Computed values

At the MACE-MPA-0+D3(BJ) (machine-learned potential) level, Zn$_{3}$HgBeS$_{3}$Te$_{2}$ in No. 8 shows a bulk modulus B$_{0}$ of 61 GPa.